DFT results

triclinic SnTl2Se3 in P-1, triclinic by DFT-HSE06 → calculated direct band gap 1.341 eV; vs measured: SnTl2Se3 (Pnma): band gap 1.3 eV
Ag4Bi in C2/m by DFT-HSE06 → calculated Eg 0.00 eV
SnPb12Si in R3m by DFT-r2SCAN → D_calc 7.851 g/cm³, ⟨dNN⟩ 2.920 angstrom, unit-cell edge length a 4.813 angstrom, c-axis length 83.30 angstrom, average distance from the Pb site to its 4 nearest neighbors 2.971 angstrom
monoclinic Sn2MoZrS8 in C2/m, monoclinic, under uniaxial strain of +1.2% in the [100] direction by AM05 → electronic density of states near the Fermi level (within about 0.4 eV) 0.469 states/eV per atom